Simulation summary

compound; case; functional; remark; transition level above valence band of 4H-SiC (+1/0) [eV]
Si vacancy near the 4H-SiC/nitrided SiO2 interface, polar faces; 3.2 Å deep on the 4H-SiC side of interface 1, nitrided SiO2/Si-face 4H-SiC(0001); HSE06; "one site in one model; the defect moves or rebonds away from this site; its rebonding leaves an atom further out short of a bond; a broken-symmetry spin state; this method missed its lab check"; 1.80